Compound	Symmetry	Case	Theory	Formation energy [eV]
Ga2Al3AsSb4	Cm	neutral As-on-Al antisite (site 2 of 3), 30-atom cell, from the pure elements	PET-OMat-S (machine-learned potential)	1.39